- Fe2Co3Ni2, slab model of the (100) surface, ≈8-Å-thick layer, indices in the ordered crystal's lattice basis: DFT-LDA work function φ 4.57 eV
- V5Pt4Ni(101) surface (space group No. 123), 10.5 Å thin film: BEEF-vdW work function φ 4.63 eV
- Pd6AlSn2(10-10) surface (space group No. 189), 18.2 Å thin film: r²SCAN work function φ 4.60 eV
- Zr4AlAs(101) surface (space group No. 124), 8.4 Å thin film: HISS work function φ 3.51 eV
- Ta2W5(0001) surface (space group No. 166), 12.9 Å thin film: GGA-PBEsol work function φ 4.24 eV
- Fe2CoPt3, slab model of the (010) surface, ~11 Å thick ({110} of the parent tetragonal lattice), outermost Fe replaced by Mn: GGA-PBEsol work function φ 4.93 eV
- La4Y4Sc(101) surface (space group No. 139), 9.1 Å thin film: vdW-DF work function φ 2.07 eV
- LaIrSn3 (space group I4mm), (100) surface, 11.9 Å film: r²SCAN work function φ 4.01 eV